Computed values

Q: What does HSE give for the (10-10) surface of La3In2Ga (P-3m1) (18.8 Å film)?
A: The WF is 3.0 eV.

Q: What does WC give for the Fe_Cu defect in RhCuSe₄ (No. 10) (on 1 of 4 sublattice sites) (remark: doubtful: it includes the strain energy of another functional's geometry)?
A: The energy of substitution is 0.1 eV.

Q: What does GGA-PBEsol give for Sr₂SiGeS₆ (No. 225)?
A: The density of states N(E) averaged over approximately E_F ± 0.4 eV is 0.466 states/eV per atom, the G_VRH is 35.94 GPa, the E_VRH is 92.01 GPa, the highest zone-center phonon frequency of the computed cell is 356.0 cm-1, the ν_VRH is 0.280 and the polycrystalline longitudinal sound velocity is 5.594 km s⁻¹.

Q: What does r²SCAN give for Tl₂TeCl₄Br₂ (No. 87)?
A: The V/N is 31 Å3/atom.

Q: What does LDA give for a (100)-oriented La₂PtPd₂ surface (No. 71) (film 12.4 angstroms in thickness) (remark: doubtful)?
A: The density of states N(E) averaged over approximately E_F ± 0.2 eV is 0.573 states/eV per atom.

Task: estimate the r²SCAN result for NaSO₂Br (No. 11) (remark: doubtful: it relaxed to a cell whose proportions differ from the given one's by over 8%).
Answer: E_f -1.4 eV/atom

Task: estimate the r²SCAN+SOC result for a (001)-oriented BaAsF surface (No. 63) (film 8.7 angstroms in thickness) (remark: doubtful: it includes the strain energy of another functional's geometry).
Answer: surface energy 0.4 J m⁻²

Q: What does r²SCAN give for the H_O defect (3-fold site) in hexagonal InGaO₃ (No. 194) (on 1 of 18 sublattice sites)?
A: The lattice parameter a is 3.351 Å, the c lattice constant is 12.04 Å, the average distance from the dopant site to its 3 nearest neighbors is 1.973 Å and the relative change in volume per atom is 1.092 %.

Q: What does optB86b-vdW give for the Rh_In defect in delafossite CuInO₂ (on 1 of 7 sublattice sites) (remark: doubtful: it includes the strain energy of another functional's geometry)?
A: The energy of substitution is 1.9 eV.

Q: What does HSE give for the Sn_V defect in BaRuV₂O₈ (No. 164) (on 1 of 6 sublattice sites)?
A: The density of states N(E) averaged over approximately E_F ± 0.4 eV is 0.082 states/eV per atom, the spin polarization P close to the Fermi level is -100 %, the total spin magnetic moment of the cell is 7 μ_B and the max. atomic spin moment m_s is 1.437 μ_B.

Task: estimate the r²SCAN+SOC result for a (112̄0)-oriented SrIrCuZn surface (No. 160) (film 10.7 angstroms in thickness).
Answer: surface energy 1.1 J m⁻²

Q: What does r²SCAN give for the Va_Ca× defect (site 1 of 2) in Ca₈Pt₅Au (No. 82) (periodic cell with 28 atoms) (remark: doubtful: the result may have an error that comes from the set-up or the analysis)?
A: The average outward movement of the atoms coordinating the defect site is 0.021 Å.

Task: estimate the GGA-PBEsol result for a (110)-oriented film of PdAl (roughly 10 Å in thickness, outermost Al sites occupied by Zn).
Answer: mean nearest-neighbour distance 2.514 Å, thickness between the outermost atoms 9.555 Å and substituent–host nearest-neighbor distance in the film 2.514 Å

Task: estimate the GGA-PBEsol result for U₂Ni₃Al (No. 194).
Answer: E_f -0.3 eV/atom

When Cu2GeS3 (Cc) is measured, the formation enthalpy is -226 kJ/mol (298 K, EMF).
Q: What does GGA-PBEsol give for monoclinic Cu₂GeS₃ (No. 9)?
A: The E_f is -0.4 eV/atom.

Q: What does r²SCAN give for the Ge_Mn× defect (next to 8 Mn and 4 Si) in Mn₆GeSi (No. 123) (32-atom supercell, referenced to the pure elements) (remark: doubtful: the cells may be in different spin or electronic states, so their differences needn't come from the stated change)?
A: The energy of formation is -0.5 eV.